DFT results

* tetragonal ordered Cs0.5K0.25Rb0.25CaSb (I4mm), under uniaxial strain of -1.5% in the [100] direction: LDA energy relative to the unstrained cell 0.940 meV/atom, uniaxial stress, positive in tension -0.519 GPa
* Ca2AuCu3 (Cm): PET-OMat-S (machine-learned potential) (remark: without LO-TO splitting) highest zone-center phonon frequency 200 cm⁻¹
* Ta3W2Mo (Cmm2): PBEsol density of states within about 0.2 eV of the Fermi level 0.695 states/eV per atom, shear modulus (Hill average) 91.63 GPa, Young's modulus (Hill average) 245.3 GPa, Drude plasma energy (mean over directions) 7.071 eV, resistivity times mean free path, ρλ (mean over directions) 7.245 10⁻¹⁶ Ω m², Poisson's ratio (Hill average) 0.338
* cubic Mo2NiGa (F-43m), with the lattice vectors of Fe2NiGa: r2SCAN-L density of states within about 0.2 eV of the Fermi level 0.840 states/eV per atom, mean Fermi velocity 2.819 10⁵ m/s, spin polarisation near the Fermi level 6.47 %, largest spin moment on one atom 0.254 μB
* cubic ZrCo2Zn (Fm-3m): PBEsol (remark: without LO-TO splitting) highest zone-center phonon frequency 241 cm⁻¹
* orthorhombic SbN2F5 (Immm): r2SCAN+D3(BJ) lowest optical phonon at the zone centre (negative if imaginary) 51.02 cm⁻¹
* orthorhombic ordered VW0.5Mo0.5Si2 (Pmm2): PBEsol bulk modulus 197 GPa
* monoclinic Mg4NiRh (P2/m): PBEsol calculated band gap 0.00 eV
* rhombohedral In4BNP4 (R3m), with the lattice vectors of Ga4BNP4: TPSS density of states within about 0.2 eV of the Fermi level 0.054 states/eV per atom
* tetragonal Pd5PtSn2 (I4/mmm): r²SCAN density of states within about 0.4 eV of the Fermi level 0.394 states/eV per atom, highest zone-centre vibration of the computed cell 207.7 cm⁻¹, energy of mixing from Pt3Sn and Pd3Sn in the Pm-3m structure -11.11 meV/atom
* monoclinic RbBe2F5 (C2), +4.5% shear, axes [010] and [100]: r2SCAN+D4 (remark: without LO-TO splitting) highest zone-center phonon frequency 973 cm⁻¹
* orthorhombic Ta2PtPd (Cmmm): HSEsol (remark: without LO-TO splitting) highest zone-center phonon frequency 216 cm⁻¹
* orthorhombic SrCO3 (Ama2): HSE06 calculated band gap 6.31 eV
* rhombohedral HgBiAs (R3m): WC volume 25.5 Å³ per atom
* trigonal MoSi5C6 (P3m1): PBEsol+SOC calculated band gap 0.00 eV
* tetragonal Cs2LiAuF6 (I4/mmm), +2.25% shear, axes [110] and [001]: r²SCAN energy relative to the unstrained cell 0.481 meV/atom, shear stress 0.392 GPa